Calculated properties

Calculations on the O_i-F_O complex in monoclinic Ga2O3 with HSE06 (remark: the host may rearrange around F_O–O_i(+1)) yield a complex binding energy (energy cost of separating the pair) for (F_O–O_i)^• from F_O^• + O_i^× of 0.19 eV. With r2SCAN, we obtain for a (110)-oriented ZrPd5 surface (space group Cmmm, orthorhombic) (terminated by a half layer of Pd, with Pd, Pd and Zr beneath) a displacement of surface palladium atoms away from the middle of the slab of -0.16 angstrom. With r2SCAN with HSE06 band edges, we obtain for Mn on Zn's site in stannite CuZn2InS4 (space group I-42m) an unpaired-spin count for q = 0 of 5. With r2SCAN+rVV10, we obtain for a (100)-oriented Mg3ZnTe4 surface (space group P-43m, cubic) (terminated by a half layer of Mg, with 2 Te beneath) an energy of occupied surface states above the valence band maximum of 0.83 eV and a directionally averaged tensile surface stress of -0.4 N/m.